Simulation summary

Formula & Space group & System & Functional & Result \\
\hline
MnFePtNi & Pmmm, no. 47 & - & WC & density of electronic states g(E) within roughly 0.2 eV on either side of the Fermi level 1.136 states/eV per atom; spin polarization near the Fermi level -33.83 %; maximum local spin moment 3.272 Bohr magnetons \\
Cd2SeTe & P4/mmm & at 1.5 GPa & DFT (LDA) & cell volume per atom 23.8 Å³ per atom \\
ZnFeCo$_4$S$_8$ & F$\bar{4}$3m, no. 216 & - & DFT-PBE & theoretical band-gap energy 0.00 eV \\
Sc$_2$Ge$_2$S$_5$ & P$\bar{3}$m1, no. 164 & - & DFT-PBE & harmonic mean of the directional hole effective masses 0.530 m₀ \\